Calculated properties

Crystal, System, Theory, Remark, Result
bare rutile TiO2(110), "ordered monolayer of the carboxylic acid C12H25NO2 (R-COOH → RCOO* + H*, R = 11-aminoundecyl, H* on a surface anion)", optB88-vdW on rev-vdW-DF2 geometries, "this kind of calculation missed its lab check; sensitive to the slab's thickness; at one density or more, not every molecule is bonded to the surface; at one density or more, protons moved, so the layer isn't quite the equation's product", "packing density with the lowest energy per molecule (out of 2.61, 3.49 and 5.23) 3.49 molecules/nm²"
bare (10-10) surface of AlN, "ordered monolayer of the carboxylic acid C3H6O2 (R-COOH → RCOO* + H*, R = ethyl, H* on a surface anion)", r²SCAN+rVV10 on rev-vdW-DF2 geometries, this kind of calculation missed its lab check, "packing density with the lowest energy per molecule (out of 2.59, 3.24 and 4.32) 2.59 molecules/nm²"
bare Rh(111), "ordered monolayer of the phosphonic acid C18H39O3P (R-PO(OH)2 → RPO3H* + ½ H2, R = octadecyl)", rev-vdW-DF2, this kind of calculation missed its lab check, "packing density with the lowest energy per molecule (out of 3.22, 4.02 and 4.6) 4.02 molecules/nm²"
"bare CoSi2(111), ending in a Si-Co-Si trilayer", "ordered monolayer of the phosphonic acid C12H27O3P (R-PO(OH)2 → RPO3H* + ½ H2, R = dodecyl)", optB88-vdW on rev-vdW-DF2 geometries, "this kind of calculation missed its lab check; at one density or more, a proton has passed between the heads, so the equation gives their average form; at one density or more, includes a rearrangement of the surface", packing density with the lowest energy per molecule (out of 3.28 and 4.1) 3.28 molecules/nm²
bare (110) surface of NiAl, "ordered monolayer of the thiol C11H25NS (R-SH → RS* + ½ H2, R = 11-aminoundecyl)", rev-vdW-DF2, this kind of calculation missed its lab check, packing density with the lowest energy per molecule (out of 3.46 and 4.33) 3.46 molecules/nm²
clean Cu(100) single-crystal surface, "ordered monolayer of the alcohol C10H5F17O (R-OH → RO* + ½ H2, R = 1H,1H,2H,2H-perfluorodecyl)", r²SCAN+rVV10 on rev-vdW-DF2 geometries, this kind of calculation missed its lab check, "packing density with the lowest energy per molecule (out of 2.25, 2.63 and 3.16) 2.63 molecules/nm²"
clean Ir(111) single-crystal surface, "ordered monolayer of the thiol C12H23F3S (R-SH → RS* + ½ H2, R = 12,12,12-trifluorododecyl)", r²SCAN+rVV10 on rev-vdW-DF2 geometries, this kind of calculation missed its lab check, "packing density with the lowest energy per molecule (out of 3.14, 3.93 and 4.49) 3.14 molecules/nm²"
clean Ta(110) single-crystal surface, "ordered monolayer of the alkyne C14H26 (R-C≡CH → RCC* + ½ H2, R = dodecyl)", BEEF-vdW on rev-vdW-DF2 geometries, this kind of calculation missed its lab check, "packing density with the lowest energy per molecule (out of 3.72, 4.35 and 5.21) 4.35 molecules/nm²"
clean Al(111) single-crystal surface, "ordered monolayer of the phosphonic acid C4H11O3P (R-PO(OH)2 → RPO3* + H2, R = butyl)", rev-vdW-DF2, "this kind of calculation missed its lab check; at one density or more, the molecules pull a cation off the surface, and may etch it", "packing density with the lowest energy per molecule (out of 3.63, 4.15 and 4.84) 4.84 molecules/nm²"
bare monoclinic WO3(001) substrate, "ordered monolayer of the phosphonic acid C6H2F5O3P (R-PO(OH)2 → RPO3H* + H*, R = pentafluorophenyl, H* on a surface anion)", optB88-vdW on rev-vdW-DF2 geometries, "this kind of calculation missed its lab check; at one density or more, protons moved, so the layer isn't quite the equation's product", packing density with the lowest energy per molecule (out of 1.84 and 3.69) 3.69 molecules/nm²
bare monoclinic HfO2(001) substrate, "ordered monolayer of the phosphonic acid C7H9O3P (R-PO(OH)2 → RPO3H* + H*, R = benzyl, H* on a surface anion)", rev-vdW-DF2, "this kind of calculation missed its lab check; at one density or more, includes a rearrangement of the surface; at one density or more, protons moved, so the layer isn't quite the equation's product", packing density with the lowest energy per molecule (out of 2.53 and 3.79) 2.53 molecules/nm²
clean Ni(111) single-crystal surface, "ordered monolayer of the phosphonic acid C12H11O3P (R-PO(OH)2 → RPO3H* + ½ H2, R = biphenyl-4-yl)", r²SCAN+rVV10 on rev-vdW-DF2 geometries, this kind of calculation missed its lab check, "packing density with the lowest energy per molecule (out of 3.21, 3.85 and 4.81) 3.85 molecules/nm²"
clean β-Ga2O3(010) slab, "ordered monolayer of the alcohol C10H5F17O (R-OH → RO* + H*, R = 1H,1H,2H,2H-perfluorodecyl, H* on a surface anion)", rev-vdW-DF2, "this kind of calculation missed its lab check; at one density or more, includes a rearrangement of the surface", packing density with the lowest energy per molecule (out of 1.46 and 2.91) 1.46 molecules/nm²
clean Au(111) single-crystal surface, "ordered monolayer of the sulfonic acid C18H38O3S (R-SO3H → RSO3* + ½ H2, R = octadecyl)", optB88-vdW on rev-vdW-DF2 geometries, this kind of calculation missed its lab check; without the herringbone reconstruction, "packing density with the lowest energy per molecule (out of 3.43, 3.92 and 4.58) 4.58 molecules/nm²"
clean Pt(111) single-crystal surface, "ordered monolayer of the carboxylic acid C12H22O2 (R-COOH → RCOO* + ½ H2, R = undec-10-enyl)", r²SCAN+rVV10 on rev-vdW-DF2 geometries, this kind of calculation missed its lab check, "packing density with the lowest energy per molecule (out of 3.75, 4.28 and 5) 4.28 molecules/nm²"
bare MgO(100), "ordered monolayer of the sulfonic acid C12H26O3S (R-SO3H → RSO3* + H*, R = dodecyl, H* on a surface anion)", rev-vdW-DF2, this kind of calculation missed its lab check, "packing density with the lowest energy per molecule (out of 3.25, 3.79 and 4.55) 4.55 molecules/nm²"